Calculated properties

The etch step *Ga + *AsH2 + HF(g) → *Ga-F + AsH3(g) (HF turning AsH2 into AsH3, with its F going to Ga; once the site has reacted with 2 HF) on clean In0.5Ga0.5As(110) surface (1.46 nm² supercell) was studied in rev-vdW-DF2//r2SCAN+rVV10 (remark: not checked against measurements; a better way to the gas may need less; a higher saddle may lie on the way; the alloy is an ordered stand-in; the saddle covers only a later part of the step), where its overall barrier (largest rise from any state to a later one, desorption included) equals 1.07 eV.
Within RPBE//r2SCAN+rVV10, the ligand transfer F* + Zn(C2H5)2 → C2H5* + ZnF(C2H5), which hands C2H5 to a top Al atom (originally bonded to 2 O and 2 F) on amorphous-phase Al2O3, θ(F) = 7.2 nm⁻² (surface unit cell of 1.11 nm²) (remark: r2SCAN+rVV10 missed its lab check on barriers; a more strongly bound state lies off this path; one patch of a glass that a learned potential made; the surface is metastable, as it has a lower form) is found to have an overall barrier (largest rise from any state to a later one, desorption included) of 0.70 eV.
outward diffusion of N at the Pt(111) surface (the most weakly bound atom of an adsorbed layer of 10.6 N atoms/nm² (5 per cell), with the others left on the surface, from its most stable site up to 2.15 Å deep to that on the surface) was studied in RPBE on rescaled rev-vdW-DF2 geometries (remark: not checked against measurements), where its overall barrier (without zero-point energy) equals 1.27 eV.
The ligand transfer F* + SiBr(CH3)3 → Br* + SiF(CH3)3, which hands Br to a top Ga atom (originally bonded to 3 F and 2 O) on fluorinated β-Ga2O3(010), θ(F) = 11.6 nm⁻² (surface unit cell of 1.37 nm²) was studied in RPBE//r2SCAN+rVV10 (remark: r2SCAN+rVV10 missed its lab check on barriers; a more strongly bound state lies off this path; the ligand ends on another atom; the surface is metastable, as it has a lower form), where its overall barrier (largest rise from any state to a later one, desorption included) equals 0.65 eV.
The ligand transfer F* + AlCl(CH3)2 → CH3* + AlFCl(CH3), which hands CH3 to a top Sc atom (originally bonded to 5 F; already with 2 CH3 in place of as many F) on ScF3(100) slab at its fivefold-coordinated site (surface unit cell of 1.62 nm²) was studied in ωB97M-V//r2SCAN+rVV10 (remark: r2SCAN+rVV10 missed its lab check on barriers; a lower path may exist; other bonds change too; the product has a lower form), where its overall barrier (largest rise from any state to a later one, desorption included) equals 3.84 eV.
The ligand transfer F* + BCl3 → Cl* + BFCl2, which hands Cl to a top Ca atom (originally bonded to 7 F) on CaF2(111) (1.52 nm² cell) was studied in rev-vdW-DF2//r2SCAN+rVV10 (remark: r2SCAN+rVV10 missed its lab check on barriers; a lower path may exist; a more strongly bound state lies off this path; the saddle may be that of another motion), where its overall barrier (largest rise from any state to a later one, desorption included) equals 0.40 eV.
Within RPBE//r2SCAN+rVV10, the etch step (*O)2SiF2 + HF(g) + H2O(g) → (*O)SiF3 + *OH + H2O(g) (HF breaking the Si-O back bond, with H2O as the proton's relay; once the site has reacted with 2 HF) on siloxane-terminated α-quartz SiO2(0001), bare (1.44 nm² supercell) (remark: r2SCAN+rVV10 missed its lab check on barriers; a better way to the gas may need less) is found to have an overall barrier (largest rise from any state to a later one, desorption included) of 0.66 eV.
Within RPBE on rescaled rev-vdW-DF2 geometries, inward migration of F at the Si-terminated h-MoSi2(10-11) surface (weakest-bound of 7 F adatoms per supercell (9.8 atoms/nm²), from its preferred subsurface site in the top 2.15 Å to its preferred site 2.15 to 4.3 Å below the surface, others still adsorbed) (remark: not checked against measurements; a whole plane shifted sideways, so it may depend on the slab's size) is found to have an overall barrier (without zero-point energy) of 1.03 eV.
The reaction N-H* + N-Ti(NH2)3* → (N)2Ti(NH2)2* + NH3 (condensation; following N-H* + TiCl4 → N-TiCl3* + HCl and then N-TiCl3* + NH3 → N-TiCl2(NH2)* + HCl and then N-TiCl2(NH2)* + NH3 → N-TiCl(NH2)2* + HCl and then N-TiCl(NH2)2* + NH3 → N-Ti(NH2)3* + HCl; the grafted Ti is bonded to one NH and one NH2 of the surface) on AlN(10-10), with one NH2 on each top Al and one H on each top N (0.93 nm² cell) was studied in r2SCAN+rVV10 (remark: not checked against measurements; the path ends above the lowest product, and the step's own rise may be far lower), where its overall barrier (largest rise from any state to a later one, desorption included) equals 0.89 eV.
Within ωB97M-V//r2SCAN+rVV10 with a CCSD(T) cluster correction, the etch step (*N)2(*NH)Si(NH2) + HF(g) + HF(g) → (*N)(*NH)SiF(NH2) + *NH + HF(g) (HF breaking the Si-N back bond (to *N), with a second HF as the proton's relay) on β-Si3N4(0001) with 6.0 × 10^14 cm⁻² NH2 and 6.0 × 10^14 cm⁻² NH (surface unit cell of 1.50 nm²) (remark: r2SCAN+rVV10 missed its lab check on barriers; a better way to the gas may need less; a higher saddle may lie on the way; the saddle covers only a later part of the step) is found to have an overall barrier (largest rise from any state to a later one, desorption included) of 1.98 eV.
Within RPBE//r2SCAN+rVV10, the ligand transfer F* + HBr → Br* + HF, which hands Br to a top La atom (originally bonded to 9 F) on (0001) surface of LaF3 (surface unit cell of 1.33 nm²) (remark: r2SCAN+rVV10 missed its lab check on barriers; a lower path may exist; a more strongly bound state lies off this path) is found to have an overall barrier (largest rise from any state to a later one, desorption included) of 0.19 eV.
Within RPBE//r2SCAN+rVV10, the reaction O-TaCl4* + H2O → O-TaCl3(OH)* + HCl (co-reactant's ligand exchange; following O-H* + TaCl5 → O-TaCl4* + HCl; the grafted Ta is bonded to two O of the surface) on hydroxylated monoclinic HfO2(001), with 7.6 bridging OH per nm² (1.06 nm² cell) (remark: r2SCAN+rVV10 missed its lab check on barriers; a higher saddle may lie on the way; other bonds change too; the barrier may be largely the molecule's release from another site; the path ends above the lowest product, and the step's own rise may be far lower) is found to have an overall barrier (largest rise from any state to a later one, desorption included) of 0.77 eV.
Within r2SCAN+rVV10 on rescaled rev-vdW-DF2 geometries, N in-diffusion at Si/Ti-terminated Ti5Si3(0001) (θ_N = 2.1 atoms/nm², lowest surface minimum → lowest subsurface minimum ≤ 2.15 Å deep) (remark: not checked against measurements; the slab may have a lower magnetic state) is found to have an overall barrier (without zero-point energy) of 0.54 eV.
The etch step *IrF5 + *F → IrF6(g) (the Ir is an adatom, and takes F from the terrace) on Ir(111) whose terrace holds 8.8 F atoms per nm² (surface unit cell of 1.02 nm²) was studied in rev-vdW-DF2//r2SCAN+rVV10 (remark: not checked against measurements; a lower path may exist; the open-shell product is less sure; the path was followed in a higher electronic state), where its overall barrier (largest rise from any state to a later one, desorption included) equals 2.37 eV.
The ligand transfer F* + SnCl4 → Cl* + SnFCl3, which hands Cl to a top Zn atom (originally bonded to 5 F) on ZnF2(110) (1.65 nm² cell) was studied in rev-vdW-DF2//r2SCAN+rVV10 (remark: r2SCAN+rVV10 missed its lab check on barriers; a higher saddle may lie on the way; the product has a lower form), where its overall barrier (largest rise from any state to a later one, desorption included) equals 1.80 eV.
Within ωB97M-V//r2SCAN+rVV10, the reaction O-H* + O-HfCl3* → (O)2HfCl2* + HCl (later ligand exchange; following O-H* + HfCl4 → O-HfCl3* + HCl; the grafted Hf is bonded to two O and one OH of the surface) on hydroxylated (001) surface of monoclinic ZrO2, bearing 7.5 bridging OH groups per square nanometre (surface cell area 1.07 nm²) (remark: r2SCAN+rVV10 missed its lab check on barriers; a lower path may exist; the path ends above the lowest product, and the step's own rise may be far lower; the saddle may be that of another motion) is found to have an overall barrier (largest rise from any state to a later one, desorption included) of 2.47 eV.